{"compound": "ZrAuGa", "space_group": "P63mc, hexagonal", "method": "WC", "remark": "doubtful: it includes the strain energy of another functional's geometry", "total-energy difference E − E_F-43m [meV atom⁻¹]": -76.02}